Simulation summary

Compound  Space group  Case  Method  Remark  Result
Ga2NiIr2Zr3Mg  Amm2, No. 38  -  SOGGA  -  formation energy per atom -0.69 eV per atom
La4Pt3Au  Pmm2  -  DFT-r2SCAN  -  DOS within ~0.2 eV of E_F 0.754 states/eV per atom
Pb7Si4C3  R3m, No. 160  -  BEEF-vdW  doubtful: it includes the strain energy of another functional's geometry  formation energy per atom 0.74 eV per atom
C18H10Cl2O2S2  P-1, No. 2  P = 2 GPa  rVV10  doubtful  electron band mass 4.56 m_0
Al5InAsSb5  P3m1, No. 156  -  DFT-r2SCAN  doubtful: the gap is so narrow that the bands may be inverted  m_h* (harmonic average over directions) 0.198 m_0
lithium hexahydridoplatinate(IV)  Fm-3m, No. 225  uniaxial strain ε = -2% along [110]  DFT-r2SCAN  -  cell volume per atom 8.1 Å³/atom
Mg4Au3In  R-3m  -  DFT-HSE06  doubtful: it includes the strain energy of another functional's geometry  formation energy per atom -0.46 eV per atom
ZnSnPb2S4  Pm, No. 6  P = 4 GPa  DFT-PBEsol  -  cell volume per atom 23.9 Å³/atom
Pd6SbTe2  I4mm, No. 107  under biaxial strain of +0.5% in the (001) plane  DFT-PBEsol  -  cell volume per atom 18.6 Å³/atom
Cs3AsO4  Imm2  -  BEEF-vdW  -  electron band mass 0.43 m_0
CaGeP2O8  C2/c, No. 15  -  DFT (LDA)  -  calculated minimum direct energy gap 4.402 eV
WLa2  I4/mmm, No. 139  -  DFT-PBEsol  -  formation energy per atom 0.57 eV per atom
PtNi5Si3  Amm2, No. 38  -  MACE-MPA-0 (machine-learned potential)  -  G_VRH 49.04 GPa; aggregate Young's modulus Y (VRH) 135.1 GPa; Voigt-Reuss-Hill Poisson ratio ν_VRH 0.377; aggregate compressional wave velocity V_P 5.308 km s⁻¹; transverse sound velocity v_t of the polycrystalline aggregate 2.357 km s⁻¹; Debye temperature Θ_D from the average sound velocity 346.1 K
Zn3Mg2SSe4  R3m, No. 160  under biaxial strain of +3% in the (10-10) plane  PET-MAD-S 1.6 (machine-learned potential)  -  cell volume per atom 24.3 Å³/atom
C20H20F6O4PS12  P-1, No. 2  P = 6 GPa  r2SCAN+D3(BJ)  -  maximum first-shell P–neighbour separation r_max 1.620 Å; relative volume variation -19.16 %
TaIrCu4  F-43m  -  SCAN+rVV10  -  DOS within ~0.2 eV of E_F 0.197 states/eV per atom